compound & system & method & remark & min(apc, bpc, cpc) [Å] & intermediate pseudocubic lattice parameter [Å] & largest of the three pseudocubic cell lengths [Å] \\
\hline
Mg-doped monoclinic Hf0.5Zr0.5O2 (P21/c) with 3.12% of cation sites doped, charge-compensating O vacancies on 1.56% of O sites and uncompensated O vacancies on a further 3.12% & cell and ions relaxed to zero stress, single Zr16Hf15MgO61 SQS cell & r²SCAN+rVV10 & not checked against measurements & 5.107 & 5.188 & 5.276 \\